Computed values

r2SCAN+rVV10 predicts that a free-standing HfO2 slab (parent phase: cubic Fm-3m, orientation: (110), cation layers: 7) (pristine surface, fixed symmetry) (remark: not checked against measurements; keeps its phase only while its symmetry is held; the k-mesh can miss a band edge) has an average ionization potential of the two surfaces of 5.05 eV, an electron affinity referenced to the mean vacuum level of the two surfaces of 1.52 eV and a calculated band gap (counting any surface states) of 3.53 eV. HSE06 on r2SCAN+rVV10 geometries gives a freestanding (001)-oriented ZrO2 thin film 6 cation layers thick, cut from the ferroelectric orthorhombic Pca2_1 phase (polar axis along c, 1×2 supercell, 1 O²⁻ transferred from the negative to the positive surface per 53 Å²) (remark: not checked against measurements; the k-mesh can miss a band edge) an ionisation potential at the positive polar surface of 7.67 eV, an E_vac − E_VBM at the negative polar surface of 8.24 eV, an electron affinity of the positive polar surface of 3.20 eV, an EA of the negatively polarized surface of 3.78 eV and a calculated band gap (counting any surface states) of 4.47 eV. one-shot HSE06 on r2SCAN+rVV10 orbitals and geometries gives a slab model of the monoclinic Hf0.5Zr0.5O2 (100) surface (P21/c, free-standing, 6 cation layers) (alternating Hf/Zr planes, 1 extra O in peroxide form per face per 27 Å² cell) (remark: not checked against measurements; the k-mesh can miss a band edge) an ionisation potential referenced to the higher of the two faces' vacuum levels of 8.54 eV, an IE (lower-E_vac face) of 7.61 eV, an electron affinity χ on the side with the higher vacuum level of 4.09 eV, an EA (lower-vacuum-level face) of 3.16 eV and a calculated band gap (counting any surface states) of 4.44 eV.